Computed values

OH-covered am-Al2O3 in a rearranged geometry, with 3.6 × 10¹⁴ OH/cm² replaced by Cl, surface unit cell of 1.11 nm² | r2SCAN+rVV10 (remark: a rebuilt layer, which a real surface needn't reach; one patch of a glass that a learned potential made) | d_Cl-Al (avg.), added Cl bound to 1 Al 2.137 Å